Simulation summary

Pt6Ag2B (Fm-3m) | optB86b-vdW | calculated electronic band gap 0.0 eV